NaInO$_{2}$ (R$\bar{3}$m) / DFT (PBEsol) / volume per atom: 12.5 Å3/atom